{"formula": "amorphous InGaZnO₄ cooled from the melt at 3 K/ps", "case": "O atom (neighbours Ga at 1.94 Å (which has 5 O), Zn at 2.01 Å (4 O), In at 2.06 Å (4 O); 2.79 Å from the defect) at an O vacancy (charge 0; the missing O was bonded to 1 Ga and 2 Zn; nearest metals Ga at 1.4 Å, Zn at 1.8 Å, Zn at 1.9 Å, Ga at 2.9 Å and Ga at 3.0 Å), 1 eV broadening, energy scale calibrated to ZnO's measured peak", "xc": "LAK with a full core hole on r²SCAN geometries", "remark": "such values missed their lab check; a learned potential made the glass", "O K-edge absorption onset at a cross section of 0.25 Mb [eV]": 531.16, "absorption-weighted mean photon energy ⟨E⟩ at the O K edge from 528 to 548 eV [eV]": 538.63, "energy of the 1st of 3 peaks in the oxygen K-edge X-ray absorption spectrum [eV]": 534.4, "energy position of oxygen K-edge XANES peak 2 of 3 [eV]": 539.1, "E_peak (O K-edge absorption, peak 3 of 3) [eV]": 547.3}